DFT results

Task: estimate the PBEsol ΔSCF on HSE06 geometries result for a Si atom (bonded to 3 O at 1.63 to 1.65 Å and 1 Si at 2.40 Å; 1.5 Å from the defect's centre; 1.3 Å into the amorphous SiO2 from the interface) at an O vacancy (charge 0; 2.7 Å into the amorphous SiO2 from the interface) in a stack of SiO2 on Si(001) (model 3) (remark: atoms' shifts narrowly missed their lab check; one small model of the interface; the frozen core made Si's shifts 12% too large in test molecules).
Answer: Si 2p core-level shift relative to the same atom in the defect-free structure -0.60 eV, Si 2p initial-state shift referenced to the same atom without the defect -0.18 eV and Si 2p chemical shift due to final-state effects, relative to the same atom in the defect-free system -0.42 eV